DFT results

compound & space group & case & method & remark & result \\
\hline
the aqueous oxidation of the Si-Si bond of Si(SiH3)(OH)2-SiH3 (a cluster model of silicon) by Br2 & - & 3 further explicit waters, etchant at 1 mol/L, one-step oxidation & ωB97M-V/SMD//B3LYP-D4 & this method missed its lab check & Gibbs free energy of association of the separated reactants into the reactant complex at 25 °C 22.6 kJ/mol; Gibbs energy barrier ΔG‡ from separated reactants, Si-Si and Br-Br rupture with 2 Si-Br bonds formed, 25 °C 70.3 kJ/mol; Gibbs free energy of the product complex relative to the separated reactants at 25 °C -331.7 kJ/mol \\
crystalline MnSn(CO)$_5$Cl$_3$ & - & P21/c molecular crystal with 8 formula units in the primitive unit cell & rev-vdW-DF2 & this method missed its lab check on differences between like compounds; probably too high, as the crystal has no thermal expansion or disorder; a very soft mode may overstate the entropy and pressure & ΔS$_{sub}$(298 K, 1 bar) 221 J/(mol K) \\
amorphous phase of In-Ga-Zn-O with 2:3:1 cation stoichiometry & - & In atom (with a share of the trapped electrons; neighbours O at 2.05, 2.16, 2.27 and 2.29 Å; nearest metal Ga at 2.57 Å; 3.15 Å from the defect) at interstitial H (charge -1; as a hydroxyl; nearest metals Ga at 2.3 Å, Zn at 2.5 Å, Zn at 2.8 Å, Ga at 2.9 Å and In at 2.9 Å) & r²SCAN & not checked against measurements; a learned potential made the glass; it may ionize in a larger cell; metals trap two of the electrons, and in HSE06 such forms are almost never as stable as charge +1; without the cell's charged background, about 0.2 eV higher per unit of positive charge; with the core hole its sign may differ & initial-state contribution to the In 1s binding energy shift from the average over In atoms in the defect-free film -0.45 eV; ΔE$_B$(In 1s, initial state) with respect to the same site in the defect-free cell -0.17 eV \\
single Mg atom on free-standing monolayer 1H-MoSe$_2$ with one Se of the top layer substituted by O & - & adsorption minimum, atom coming from beneath the sheet & r2SCAN+rVV10 & this method missed its lab check & z coordinate relative to the sheet's mid-plane -3.81 Å \\
CdS & #216 & under uniaxial tension along [111], all other stress components relaxed & GGA-PBEsol & - & σ$_{true}$ at 1% tensile strain 0.70 GPa; σ$_{true}$ at 2.5% tensile strain 1.79 GPa; σ$_{true}$ at 5% tensile strain 3.65 GPa; σ$_{true}$ at 7.5% tensile strain 5.58 GPa; σ$_{true}$ at 10% tensile strain 7.47 GPa; σ$_{true}$ at 12.5% tensile strain 9.20 GPa \\
near-interface Zn_Si in an a-SiO$_2$/a-InGaZnO$_4$ stack & - & a-SiO$_2$ side, 2.3 Å from interface 1, site with 4 O nearest neighbors & HSE & one site in one model; this method missed its lab check & a$_{iso}$ (17O, atom with the most spin, q = +2) -42.7 MHz \\
CH$_3$CH(CH$_3$)OH* → CH$_3$CH(CH$_2$)OH* + H* on Cp-precovered Mo(110) (2.3 Cp/nm²) & - & slab cell with a surface area of 1.75 nm² & harmonic transition-state theory on r2SCAN+rVV10//rev-vdW-DF2 & the same calculation in rev-vdW-DF2 missed its lab check on clean surfaces' barriers; may be too fast, as any rise to the separated fragments isn't counted & log10 of the forward rate coefficient in s⁻¹ at 200 °C 6.1; log10 of the forward rate coefficient in s⁻¹ at 300 °C 7.3; log10 of the forward rate coefficient in s⁻¹ at 400 °C 8.1 \\
amorphous Ga-Zn oxide (Ga:Zn = 5:1) & - & O atom (bonded to 1 Ga and 2 Zn; to 2 Ga and 2 Zn without the defect; 2.59 Å from the defect) at an O vacancy with one H 3.9 Å away (charge -1; as H on metal; the missing O was bonded to 2 Ga and 2 Zn; the metals nearest to the vacant site are Ga at 1.4 Å, Ga at 1.7 Å, Ga at 2.1 Å, Ga at 3.0 Å and Ga at 3.6 Å) & HSE06 on r2SCAN geometries & such values missed their lab check; a learned potential made the glass; metals trap two of the electrons & ¹⁷O quadrupole coupling C_Q (eQV_zz/h) 5.24 MHz \\